Computed values

| crystal | space group | case | functional | remark | isotropic hyperfine coupling constant of ¹⁷⁷Hf [MHz] | dipolar ¹⁷⁷Hf hyperfine coupling constant T (A∥ = a_iso + 2T) [MHz] |
|---|---|---|---|---|---|---|
| monoclinic hafnium oxide | - | sulfur–niobium complex (S_O–Nb_Hf), charge 0, spin 1/2, on the O site with 3 Hf at a mean 2.08 Å, about C1 symmetry, nucleus: Hf with 7 O at 2.04 to 2.25 Å, 3.35 Å from the atom with the most spin | HSE06 | hardly checked against measurements for such a metal; the isotropic part lacks core polarization | 15.5 | -0.37 |
| ordered Hf₀.₅Zr₀.₅O₂ | Pc | tungsten–silicon complex (W_Hf–Si_Hf), polar orthorhombic phase, Hf and Zr in alternate (001) planes, charge +1, spin 1/2, about C1 symmetry, nucleus: Hf with 7 O at 2.02 to 2.29 Å, 3.75 Å from the atom with the most spin | HSE06 | hardly checked against measurements for such a metal; the isotropic part lacks core polarization | 4.41 | 0.43 |